First-principles data

Q: What does r2SCAN meta-GGA give for the (100) surface of BaSO4 (space group Pnma) (ending in O (out of 3 O) over S, 2 O (out of 3 O), BaO, BaO and 3 O)?
A: The outer atoms move out from slab middle (O) is -0.31 Å.

Task: estimate the r2SCAN+rVV10 result for the (110) surface of PbSn3Te4 (space group Pm-3m) (ending in half a plane of Sn2Te2 over PbSnTe2).
Answer: outer atoms move out from slab middle (Sn) -0.31 Å and outer atoms move out from slab middle (Te) 0.03 Å

Q: What does r2SCAN meta-GGA give for the (10-11) surface plane of Mg4PdAu3 (space group R-3m) (outermost layer half a layer of Au, subsurface Mg, Au, Mg and Pd)?
A: The outer atoms move out from slab middle (Au) is -0.25 Å.

Q: What does r2SCAN meta-GGA give for the (001) surface plane of Ca3Al2Si2 (space group Immm) (outermost layer Ca, subsurface Si)?
A: The outer atoms move out from slab middle (Ca) is -0.05 Å.